Computed values

Task: estimate the binary-encounter-Bethe (BEB) theory on G0W0 levels//ωB97X-D3(BJ) result for gaseous SbH2(vinyl) (name: dihydrido(vinyl)antimony) (remark: not checked against measurements).
Answer: incident electron energy at maximum ionization cross section 61 eV

Task: estimate the binary-encounter-Bethe (BEB) theory on G0W0 levels//ωB97X-D3(BJ) result for gaseous GeH2Et2 (name: diethylgermane) (remark: not checked against measurements).
Answer: incident electron energy at maximum ionization cross section 68 eV

Q: What does binary-encounter-Bethe (BEB) theory on G0W0 levels//ωB97X-D3(BJ) give for gaseous norbornadiene (name: bicyclo[2.2.1]hepta-2,5-diene) (remark: not checked against measurements)?
A: The incident electron energy at maximum ionization cross section is 72 eV.

Q: What does binary-encounter-Bethe (BEB) theory on G0W0 levels//ωB97X-D3(BJ) give for gaseous PO2Br (name: bromodioxophosphorus) (remark: not checked against measurements)?
A: The incident electron energy at maximum ionization cross section is 82 eV.

Q: What does binary-encounter-Bethe (BEB) theory on G0W0 levels//ωB97X-D3(BJ) give for gaseous SnH3I (name: trihydridoiodotin) (remark: not checked against measurements)?
A: The incident electron energy at maximum ionization cross section is 53 eV.

Task: estimate the binary-encounter-Bethe (BEB) theory on G0W0 levels//ωB97X-D3(BJ) result for gaseous AlH(NEtMe2) (name: (ethyldimethylamine)hydridoaluminium) (remark: not checked against measurements).
Answer: incident electron energy at maximum ionization cross section 64 eV

Q: What does binary-encounter-Bethe (BEB) theory on G0W0 levels//ωB97X-D3(BJ) give for gaseous PH (name: phosphorus monohydride) (remark: not checked against measurements)?
A: The incident electron energy at maximum ionization cross section is 56 eV.

Task: estimate the binary-encounter-Bethe (BEB) theory on G0W0 levels//ωB97X-D3(BJ) result for gaseous SiMe(NHMe) (name: methyl(methylamido)silicon) (remark: not checked against measurements).
Answer: incident electron energy at maximum ionization cross section 66 eV

Task: estimate the binary-encounter-Bethe (BEB) theory on G0W0 levels//ωB97X-D3(BJ) result for gaseous GeF2Br (name: bromodifluorogermyl radical) (remark: not checked against measurements).
Answer: incident electron energy at maximum ionization cross section 81 eV

Task: estimate the binary-encounter-Bethe (BEB) theory on G0W0 levels//ωB97X-D3(BJ) result for gaseous BClBr2 (name: dibromochloroborane) (remark: not checked against measurements).
Answer: incident electron energy at maximum ionization cross section 64 eV

Task: estimate the binary-encounter-Bethe (BEB) theory on G0W0 levels//ωB97X-D3(BJ) result for gaseous ZnEt(NMe2) (name: (dimethylamido)(ethyl)zinc) (remark: not checked against measurements).
Answer: incident electron energy at maximum ionization cross section 78 eV

Task: estimate the binary-encounter-Bethe (BEB) theory on G0W0 levels//ωB97X-D3(BJ) result for gaseous AlO(OH) (name: hydroxooxoaluminium) (remark: not checked against measurements).
Answer: incident electron energy at maximum ionization cross section 80 eV

Q: What does binary-encounter-Bethe (BEB) theory on G0W0 levels//ωB97X-D3(BJ) give for gaseous InMe(SH) (name: methyl(sulfanyl)indium) (remark: not checked against measurements)?
A: The incident electron energy at maximum ionization cross section is 65 eV.

Task: estimate the binary-encounter-Bethe (BEB) theory on G0W0 levels//ωB97X-D3(BJ) result for gaseous MgMe2 (name: dimethylmagnesium) (remark: not checked against measurements).
Answer: incident electron energy at maximum ionization cross section 62 eV

Q: What does binary-encounter-Bethe (BEB) theory on G0W0 levels//ωB97X-D3(BJ) give for gaseous 1-C6H12 (name: 1-hexene) (remark: not checked against measurements)?
A: The incident electron energy at maximum ionization cross section is 72 eV.

Q: What does binary-encounter-Bethe (BEB) theory on G0W0 levels//ωB97X-D3(BJ) give for gaseous SiBr(OMe)2 (name: bromodimethoxosilicon) (remark: not checked against measurements)?
A: The incident electron energy at maximum ionization cross section is 74 eV.

Q: What does binary-encounter-Bethe (BEB) theory on G0W0 levels//ωB97X-D3(BJ) give for gaseous GeCl3(OSiH3) (name: trichloro(siloxy)germane) (remark: not checked against measurements)?
A: The incident electron energy at maximum ionization cross section is 71 eV.

Q: What does binary-encounter-Bethe (BEB) theory on G0W0 levels//ωB97X-D3(BJ) give for gaseous GaMe(O2CH) (name: (formato)(methyl)gallium) (remark: not checked against measurements)?
A: The incident electron energy at maximum ionization cross section is 84 eV.

Task: estimate the binary-encounter-Bethe (BEB) theory on Hartree-Fock orbitals with an ωB97M-V threshold result for gaseous Si(OMe)3(Me-amd) (name: (N,N'-dimethylacetamidinato)trimethoxysilane) (remark: not checked against measurements).
Answer: incident electron energy at maximum ionization cross section 82 eV

Task: estimate the binary-encounter-Bethe (BEB) theory on G0W0 levels//ωB97X-D3(BJ) result for gaseous SnMe(NH2)3 (name: triamido(methyl)tin) (remark: not checked against measurements).
Answer: incident electron energy at maximum ionization cross section 72 eV

Task: estimate the binary-encounter-Bethe (BEB) theory on G0W0 levels//ωB97X-D3(BJ) result for gaseous SiMe3(tBu) (name: (tert-butyl)trimethylsilane) (remark: not checked against measurements).
Answer: incident electron energy at maximum ionization cross section 70 eV

Task: estimate the binary-encounter-Bethe (BEB) theory on G0W0 levels//ωB97X-D3(BJ) result for gaseous C2F4 (name: tetrafluoroethylene) (remark: not checked against measurements).
Answer: incident electron energy at maximum ionization cross section 114 eV

Q: What does binary-encounter-Bethe (BEB) theory on G0W0 levels//ωB97X-D3(BJ) give for gaseous AsMe2(OSiMe3) (name: dimethyl(trimethylsiloxy)arsine) (remark: not checked against measurements)?
A: The incident electron energy at maximum ionization cross section is 70 eV.

Q: What does binary-encounter-Bethe (BEB) theory on G0W0 levels//ωB97X-D3(BJ) give for gaseous P(SiH3)2 (name: bis(silyl)phosphorus) (remark: not checked against measurements)?
A: The incident electron energy at maximum ionization cross section is 56 eV.

Task: estimate the binary-encounter-Bethe (BEB) theory on G0W0 levels//ωB97X-D3(BJ) result for gaseous Zn(CF3)2 (name: bis(trifluoromethyl)zinc) (remark: not checked against measurements).
Answer: incident electron energy at maximum ionization cross section 120 eV

Q: What does binary-encounter-Bethe (BEB) theory on G0W0 levels//ωB97X-D3(BJ) give for gaseous CaMe (name: methylcalcium) (remark: not checked against measurements)?
A: The incident electron energy at maximum ionization cross section is 44 eV.

Task: estimate the binary-encounter-Bethe (BEB) theory on G0W0 levels//ωB97X-D3(BJ) result for gaseous SF3Br (name: bromotrifluorosulfur) (remark: not checked against measurements).
Answer: incident electron energy at maximum ionization cross section 93 eV

Q: What does binary-encounter-Bethe (BEB) theory on G0W0 levels//ωB97X-D3(BJ) give for gaseous GaH2(NEtMe) (name: (ethylmethylamido)dihydridogallium) (remark: not checked against measurements)?
A: The incident electron energy at maximum ionization cross section is 74 eV.

Task: estimate the binary-encounter-Bethe (BEB) theory on G0W0 levels//ωB97X-D3(BJ) result for gaseous SnF(NH2)3 (name: triamidofluorotin) (remark: not checked against measurements).
Answer: incident electron energy at maximum ionization cross section 81 eV

Q: What does binary-encounter-Bethe (BEB) theory on G0W0 levels//ωB97X-D3(BJ) give for gaseous AsI3 (name: arsenic triiodide) (remark: not checked against measurements)?
A: The incident electron energy at maximum ionization cross section is 52 eV.

Q: What does binary-encounter-Bethe (BEB) theory on G0W0 levels//ωB97X-D3(BJ) give for gaseous (CF3CO)2O (name: trifluoroacetic anhydride) (remark: not checked against measurements)?
A: The incident electron energy at maximum ionization cross section is 114 eV.

Q: What does binary-encounter-Bethe (BEB) theory on G0W0 levels//ωB97X-D3(BJ) give for gaseous SiCl3 (name: silicon trichloride) (remark: not checked against measurements)?
A: The incident electron energy at maximum ionization cross section is 67 eV.